AgGa6 [P4/mmm] by DFT (r2SCAN) -> electronic DOS at the Fermi energy 0.33 per eV per atom
RbAuSe2S [C2/c] by r²SCAN+rVV10 -> average Bader charge of Rb 0.84 e, average Bader charge of Au -0.08 e, average Bader charge of Se -0.18 e, average Bader charge of S -0.40 e
WRh2Ir [Amm2] by DFT (r2SCAN) -> mean Bader basin volume V_Bader of W 12.7 Å3, mean Bader basin volume V_Bader of Rh 14.1 Å3, mean Bader basin volume V_Bader of Ir 15.9 Å3
TlFeS2 [C2/m] by hybrid DFT (HSE06) -> computed bandgap energy 2.30 eV